Computed values

[r2SCAN] Be2TeSe in P-4m2, #115: E_form = -0.66 eV per atom
[HSE06] Al2WC2 in P-6m2, #187: E_form = -0.06 eV per atom
[r2SCAN] CaIrO3 in Pnma: E_form = -1.86 eV per atom
[r2SCAN] ScMn6Si6 in P6/mmm: E_form = -0.42 eV per atom
[r2SCAN] MoZrGe in P-62m, #189: E_form = -0.55 eV per atom
[optB86b-vdW] SnBeHf in P-6m2, #187: E_form = -0.14 eV per atom
[r2SCAN+D4] ZnGeS3 in Cm: E_form = -0.57 eV per atom
[r2SCAN+rVV10] SrTe3O8 in P42/m: E_form = -1.61 eV per atom
[r2SCAN] AlGaMg2O5 in Ima2, #46: E_form = -2.73 eV per atom
[r2SCAN] Nb2TiC3 in P-3m1, #164: E_form = -0.76 eV per atom
[r2SCAN+rVV10] Mg3H4O in P-3m1: E_form = -0.90 eV per atom
[r2SCAN+rVV10] Zn3MgS4 in I-42m, #121: E_form = -1.13 eV per atom